DFT results

| compound | symmetry | functional | B0 [GPa] |
|---|---|---|---|
| tetragonal Ga6HfY | No. 123 | PET-OMat-S (machine-learned potential) | 70 |
| monoclinic NbMg4PN6 | No. 8 | PET-OMAD-S (machine-learned potential) | 137 |
| trigonal In2Ag2MgSr | No. 164 | GGA-PBEsol | 50 |
| LiMgIrSn | F-43m | PET-OMAD-S (machine-learned potential) | 104 |
| AgCuGa2Se4 | I-42m | GGA-PBEsol | 65 |
| tetragonal Sc2Ba2P2O | No. 139 | r²SCAN | 36 |
| monoclinic ScMgTlI2Br4 | No. 5 | GGA-PBEsol | 17 |
| orthorhombic ordered Rb0.5Li0.5F | No. 63 | GGA-PBEsol | 38 |